First-principles data

According to PBE, K2TaNbO6 (Fm-3m) (remark: doubtful: it includes the strain energy of another functional's geometry) has a formation energy of -2.61 eV per atom.

At the HSE06@PBE level, In3Ga4AlS8 (P3m1) (on the lattice of In3Ga4AlSe8) shows a calculated band gap of 1.26 eV.

At the vdW-DF2 level, a sheet of MnNi2Cl6 shows an electron affinity of 5.90 eV.

According to BLYP, Si7C3 (R3m) (biaxially strained by +1.5% in the (0001) plane) has a density of states within about 0.2 eV of the Fermi level of 0.123 states/eV per atom and a mean in-plane stress, positive in tension of 2.575 GPa.

At the PET-MAD-S 1.6 (machine-learned potential) level, ScAlN2 (P3m1) shows a volume of 12.4 Å³ per atom.

According to PBE, NaCrTeS4 (P2/m) (remark: doubtful) has an electron effective mass of 0.39 electron masses.

According to PBE, Ru7Co (P4/mmm) (remark: doubtful: it includes the strain energy of another functional's geometry) has a formation energy of 0.15 eV per atom.

According to LDA, Ga3PAs2 (P3m1) has an electron effective mass of 0.03 electron masses.

According to PBEsol, an atomically thin sheet of Bi2Te2Se (+1.6% in-plane biaxial strain) has a hole mass (harmonic mean over directions) of 0.574 m_e, an energy relative to the unstrained cell of 3.698 meV/atom and a mean in-plane stress, positive in tension of 1.170 N/m.

According to LDA, CaPbH4 (P-6m2) has a formation energy of -0.15 eV per atom.

At the PBE level, CsCl-type RhAl (pressurized to 7.5 GPa) shows a volume of 13.0 Å³ per atom.

According to PBEsol, a sheet of WMoTe4 has a density of states within about 0.2 eV of the Fermi level of 0.199 states/eV per atom.

At the SevenNet-0 (machine-learned potential) level, TaNbCN (R3m) shows a volume of 11.2 Å³ per atom.

At the MACE-MPA-0 (machine-learned potential) level, an atomically thin sheet of ZrSnS4 (uniaxial strain ε_yy = +1%, y in-plane and ⊥ shortest lattice vector) shows an energy relative to the unstrained cell of 0.756 meV/atom and a uniaxial stress, positive in tension of 0.596 N/m.

At the PBE+U level, Rb2MnV2O8 (P4bm) shows a volume of 18.0 Å³ per atom.

According to SCAN, Au8SbAs3 (Amm2) has a calculated band gap of 0.00 eV.

According to HSEsol, CrNiSe2 (P-3m1) (+0.8% uniaxial strain along [1-100]) has a largest spin moment on one atom of 3.202 μB.

According to PBEsol, Hf2Ti3N5 (R-3m) (uniaxial strain ∥ [0001]: +0.8%) has a mean transverse strain of -0.225 %.

According to PBE, rock-salt HfC (biaxially strained by +3% in the (110) plane, cell otherwise fixed) has a mean distance to the nearest neighbour of 2.364 Å, a shortest distance from Hf to its first shell of neighbours of 2.364 Å and a longest distance from Hf to its first shell of neighbours of 2.398 Å.

At the MACE-MPA-0 (machine-learned potential) level, NbMoV2O8 (Pmmm) shows a lowest optical phonon at the zone centre (negative if imaginary) of -210.5 cm⁻¹.

At the PBEsol level, BaPd2 (Fd-3m) (with the lattice vectors of CaPd2) shows a Poisson's ratio (Hill average) of 0.352, a longitudinal speed of sound in a polycrystal of 4.596 km/s, a transverse speed of sound in a polycrystal of 2.194 km/s and an elastic Debye temperature of 278.6 K.

According to PBEsol, MgIr6Ga6 (P6/mmm) (at 16 GPa) has a calculated band gap of 0.00 eV.

At the r²SCAN+D3(BJ) level, TaSn3Se8 (P2/m) (biaxially strained by -0.5% in the (010) plane) shows a longest distance from Sn to its first shell of neighbours of 2.758 Å and a strain normal to the (010) plane of 0.180 %.

At the PET-OMat-S (machine-learned potential) level, NiAl4 (C2/m) shows a volume of 14.7 Å³ per atom.

At the r2SCAN level, Sr2TiGeO6 (Fm-3m) (remark: doubtful) shows a hole mass (harmonic mean over directions) of 1.096 m_e.

According to PBE, Si2N2O (Cmc21) has an electron effective mass of 0.46 electron masses.

At the PBE+D3(BJ) level, SbAsF6 (Pm) (shear strain of +5.4% between the [100] and [010] directions) shows an electron effective mass of 1.61 electron masses.

According to MS2, Co3Fe (Pm-3m) has a magnetic moment of 1.97 μB per atom.

At the Stillinger-Weber (force field) level, Zn3CdTe4 (P-43m) shows a longitudinal speed of sound in a polycrystal of 3.793 km/s, a transverse speed of sound in a polycrystal of 1.944 km/s and an elastic Debye temperature of 209.4 K.

At the PET-OMAD-S (machine-learned potential) level, ZrTaGe2 (Pmmm) shows a shear modulus (Hill average) of 55.57 GPa, a Young's modulus (Hill average) of 147.5 GPa, a Poisson's ratio (Hill average) of 0.327, a longitudinal speed of sound in a polycrystal of 4.674 km/s, a transverse speed of sound in a polycrystal of 2.371 km/s and an elastic Debye temperature of 304.6 K.

At the PET-MAD-S 1.6 (machine-learned potential) level, NaLiNb2O4 (P-3m1) shows a bulk modulus of 136 GPa.

According to PET-OMat-S (machine-learned potential), Be2LiZnAl2 (Pm) (remark: without LO-TO splitting) has a highest zone-center phonon of 582 cm⁻¹.